Simulation summary

According to r²SCAN+rVV10 shifted to the HSE06 gap, KP2HS6 (space group C2/c) has a refractive index in the long-wavelength limit of 2.14, a high-frequency dielectric constant ε∞ of 4.58, a refractive index at 589 nm of 2.24, a birefringence in the long-wavelength limit of 0.209, a birefringence at 589 nm of 0.228 and a V-number of 16.
According to r²SCAN+rVV10 shifted to the HSE06 gap, RbNa2Np3S8 (space group Cm) has a refractive index in the long-wavelength limit of 2.47, a high-frequency dielectric constant ε∞ of 6.11, a refractive index at 589 nm of 2.21, a birefringence in the long-wavelength limit of 0.502, a birefringence at 589 nm of 0.464 and a photon energy at which the direct absorption coefficient reaches 1 μm⁻¹ of 1.37 eV.